First-principles data

| crystal | space group | system | functional | remark | result |
|---|---|---|---|---|---|
| Si2As3PO14 | P1 | - | GLLB-SC | - | hole mass (harmonic mean over directions) 2.696 m_e |
| NaH2N | I-4 | under an applied pressure of 2 GPa | DFT (PBEsol) | doubtful | hole mass (harmonic mean over directions) 4.401 m_e |
| AgLiH2O2 | Pma2 | - | r²SCAN+D3(BJ) | doubtful | hole mass (harmonic mean over directions) 1.436 m_e |
| Cd5S4Se | Cm | +1% biaxial strain in the (010) plane | r2SCAN meta-GGA | - | hole mass (harmonic mean over directions) 0.344 m_e; energy relative to the unstrained cell 1.192 meV/atom; mean in-plane stress, positive in tension 0.868 GPa |